Simulation summary

Compound & System & Functional & Remark & Result \\
\hline
Si0.5Ge0.5(100)-(2×1):H (one H per dimer atom) & etch step (*GeH)(*Si)2SiH + F2(g) → (*GeH)(*Si)SiHF + *SiF (F2 breaking the Si-Si back bond), Si site with initial bond lengths Si–H 1.49 Å, Si–Si 2.35 and 2.36 Å, Si–Ge 2.46 Å, cleavage of the 2.36 Å bond, 1.22 nm² surface cell & r2SCAN+rVV10 & its k-points omit Γ, so the gap may be too wide; one random arrangement of the alloy & highest occupied level of the slab relative to the vacuum level before reaction -5.06 eV; LUMO level of the slab before the etch step (E_vac = 0) -3.38 eV; position of the slab's highest occupied electronic level after the step and loss of any gaseous product (vacuum level set to zero) -5.32 eV; lowest unoccupied energy level of the slab relative to vacuum after the reaction step and removal of any gaseous product -3.59 eV \\
amorphous InGaZnO4 with a surface OH density of 6.9 nm⁻² & reaction O-H* + O-TiCl3* → (O)2TiCl2* + HCl (later ligand exchange; following O-H* + TiCl4 → O-TiCl3* + HCl; the grafted Ti is bonded to one O and one OH of the surface), calculated in a cell of 1.16 square nanometers & r2SCAN+rVV10 & one patch of a glass that a learned potential made & ε_HOMO of the product slab relative to the vacuum level after removal of any volatile product -6.51 eV; slab LUMO energy relative to vacuum after the reaction step (any gaseous product removed) -4.68 eV; reaction-induced change in the cell's outward surface dipole, with any gaseous byproduct removed, relative to the surface before the step 0.04 e Å \\